Simulation summary

tetragonal PtCs2H4 in No. 136 by PET-OMAD-S+D3(BJ) (machine-learned potential) → formation energy -0.42 eV per atom
GaRuSr, (101) slab, around 8 Å in thickness, indices relative to the ordered structure's axes by HISS → calculated band gap 0.00 eV
tetragonal BiZn2Y5 in No. 140, neutral vacant yttrium site (VY) (12-fold site), 32-atom host supercell, chemical potentials taken from the elemental phases by r2SCAN+D3(BJ)-ATM+SOC (remark: doubtful: it includes the strain energy of another functional's geometry) → formation energy 2.25 eV
cubic ZnCuHfMg in No. 216, (110) surface plane, 9.0 Å thick layer by mBEEF → work function 4.30 eV
rhombohedral NiCoMo2Si2 in No. 160, (11-20) surface plane, 5.8 Å thick layer by HSE12s (remark: doubtful: it includes the strain energy of another functional's geometry) → surface energy 2.10 J/m²
In2Ni2Sr, (001) slab, around 10 Å in thickness, indices relative to the ordered structure's axes by DFT-PBEsol → lattice constant a 4.079 Å, lattice constant b 10.57 Å, mean distance to the nearest neighbour 2.577 Å, height between the outermost atoms 8.780 Å
orthorhombic Al8Ir2V in No. 71, (001) surface plane, 16.6 Å thick layer by DFT (LDA) → work function 4.87 eV
monoclinic InScS3 in No. 9, chlorine atom occupying a sulfur lattice site (ClS) (next to 2 In and 1 Sc), 1 out of 18 by r2SCAN+D3(BJ)-ATM (remark: doubtful) → net spin moment of the cell 0.000 μB, largest spin moment on one atom 0.000 μB
orthorhombic Cd2SSe in No. 24, antimony atom occupying a sulfur lattice site (SbS) (site 1 of 2), 1 out of 8 by DFT-PBEsol (remark: doubtful) → net spin moment of the cell 0.116 μB, largest spin moment on one atom 0.034 μB
Na3Ca2BiO6 in Fddd, (001) surface, 10.0 Å film by LAK (remark: doubtful: it includes the strain energy of another functional's geometry) → surface energy 1.12 J/m²
tetragonal In2Ni6C in No. 123 by r2SCAN+rVV10 → density of states within about 0.4 eV of the Fermi level 0.621 states/eV per atom
cubic ZnNi2Mn in No. 225, (110) surface plane, 4.0 Å thick layer by HISS (remark: doubtful: it includes the strain energy of another functional's geometry) → surface energy 1.53 J/m²
Ag2ZrCl6 in R-3 by mBEEF → calculated smallest direct gap 2.954 eV
tetragonal NiIr3 in No. 123, (110) surface plane, 5.7 Å thick layer by DFT-r2SCAN → work function 5.36 eV
tetragonal GaNa3I4 in No. 139, (100) surface plane, 12.8 Å thick layer by HSE12 → electron affinity 2.03 eV
Au3Hf2, (110) slab, thickness of about 7 Å, with substitution of the outermost Au by Hg by rev-vdW-DF2 → work function 4.39 eV